| compound | symmetry | case | theory | remark | result |
|---|---|---|---|---|---|
| Cd2ZnS3 | Imm2 | - | a thermal average over PBEsol's bands (fitted to HSE06's) | - | electrons' conductivity mass on HSE06's bands 0.190 mₑ |
| Ce2Sb | I4/mmm | (211) slab | r²SCAN | - | surface energy 0.9 J/m2 |
| BaSn(BO3)2 | R-3 | (0001) slab | r²SCAN | - | surface energy 0.9 J/m2 |
| Cr23C6 | Fm-3m | - | Meep, on r2SCAN | - | wire-grid extinction ratio at 193 nm 19.5 dB; wire-grid transmittance at 193 nm 32 % |
| Ti6O | P-31c | - | linear response in PBEsol | - | electron-phonon coupling λ 0.44 |
| Mg3TeO6 | R-3 | - | r²SCAN | - | volume 11 Å³/atom |
| Ba2BiSb2 | Immm | - | r2SCAN+rVV10 | - | energy of formation -1.0 eV/atom |
| Au2SiO3 | Cmcm | (311) slab | r²SCAN | may be polar | surface energy 0.7 J/m2 |